Computed values

Ag2HgSiTeS3 (Cm), element: S
functional: r2SCAN, with a core hole
average S 2p3/2 binding energy (core-hole method): 161.81 eV
site-to-site spread in S 2p3/2 binding energy (max − min): 0.03 eV